Calculated properties

crystal  space group  method  result
Hf3Ir2Ga3  P-62m, hexagonal  DFT (r2SCAN)  mean Bader basin volume (Hf) 13.3 Å³; mean Bader basin volume (Ir) 22.7 Å³; mean Bader basin volume (Ga) 19.2 Å³
AgAsSeO6  P312, trigonal  DFT (r2SCAN)  mean Bader basin volume (Ag) 18.8 Å³; mean Bader basin volume (As) 6.0 Å³; mean Bader basin volume (Se) 6.5 Å³; mean Bader basin volume (O) 12.8 Å³
Ti5Mn4Au  P4/mmm, tetragonal  DFT (r2SCAN)  mean Bader basin volume (Ti) 10.4 Å³; mean Bader basin volume (Mn) 17.0 Å³; mean Bader basin volume (Au) 22.4 Å³
Na5HgS3  C2/c, monoclinic  DFT (r2SCAN)  mean Bader basin volume (Na) 10.1 Å³; mean Bader basin volume (Hg) 34.4 Å³; mean Bader basin volume (S) 42.3 Å³
Dy2Co3Si5  C2/c  DFT (r2SCAN)  mean Bader basin volume (Dy) 14.9 Å³; mean Bader basin volume (Co) 13.9 Å³; mean Bader basin volume (Si) 14.8 Å³
HfWMn2  Fm-3m, cubic  DFT (r2SCAN)  mean Bader basin volume (Hf) 12.3 Å³; mean Bader basin volume (W) 17.9 Å³; mean Bader basin volume (Mn) 13.2 Å³
BaPdNpTe3  P2_1/m, monoclinic  r2SCAN+rVV10  mean Bader basin volume (Ba) 28.3 Å³; mean Bader basin volume (Pd) 21.3 Å³; mean Bader basin volume (Np) 23.4 Å³; mean Bader basin volume (Te) 42.0 Å³
LaMg5Sb4  P-3m1, trigonal  r2SCAN+rVV10  mean Bader basin volume (La) 25.5 Å³; mean Bader basin volume (Mg) 7.6 Å³; mean Bader basin volume (Sb) 52.7 Å³